{"compound": "Ti4In2B2C", "space_group": "R-3m", "system": "(0001) surface", "method": "r2SCAN meta-GGA", "surface energy σ [J/m²]": 1.86}
{"compound": "Mg₃WO₅", "space_group": "P1̄", "system": "spin-paired calculation", "method": "r²SCAN+U", "volume per atom [Å³/atom]": 10.6}